DFT results

With r²SCAN shifted to the HSE06 gap, we obtain for BiCuIrO6 (Pc) a refractive index at long wavelengths of 3.82, an electronic permittivity of 14.6, a refractive index at 589 nm of 3.13, a birefringence at long wavelengths of 0.419, a birefringence at 589 nm of 1.336 and an onset of direct absorption at 1 per μm of 1.31 eV.
With r2SCAN meta-GGA, we obtain for Sc2HfAs3 (I4/mmm) a mean Bader charge (Sc) of 1.65 e, a mean Bader charge (Hf) of 1.81 e and a mean Bader charge (As) of -1.70 e.
With r2SCAN meta-GGA, we obtain for ZrNi6Al6 (Immm) a net magnetic moment of 0.05 μB per atom.
Calculations on tetragonal YPdCuGe2 (I-4m2, no. 119) with r2SCAN meta-GGA yield a states at the Fermi level of 0.32 per eV per atom.
With r²SCAN+rVV10 shifted to the HSE06 gap, we obtain for triclinic C4H10N16O8 (P-1, no. 2) a refractive index at 589 nm (at 11° from b) of 1.62, a refractive index at 589 nm (at 32° from a) of 1.83 and a refractive index at 589 nm (nearly perpendicular to the ab plane) of 2.08.
With r2SCAN meta-GGA, we obtain for La3RuN (Pnma) a plasma frequency of 2.33 eV, a rms Fermi velocity of 2.99 ×10⁵ m/s, a resistivity times mean free path of 29.4 ×10⁻¹⁶ Ω m², a lowest plasma frequency of 1.84 eV, a highest plasma frequency of 2.67 eV and a resistivity times mean free path along best axis of 23.6 ×10⁻¹⁶ Ω m².
Calculations on BaLa3Ru (C2/m) with r2SCAN meta-GGA yield a quadrupole coupling size (Ru) of 81.5 MHz and a highest NQR line (Ru) of 22.1 MHz.
Calculations on monoclinic Zr2TiNi2Pd2As4 (Pm, no. 6) with r2SCAN meta-GGA yield an electrons per atom (filled shells, Pd 4d) of 9.2, a band centre from the Fermi level (filled shells, Pd 4d) of -3.77 eV, an electrons per atom (filled shells, As 4s) of 1.6, a band centre from the Fermi level (filled shells, As 4s) of -12.12 eV, an electrons per atom (filled shells, As 4p) of 3.8 and a band centre from the Fermi level (filled shells, As 4p) of -4.23 eV.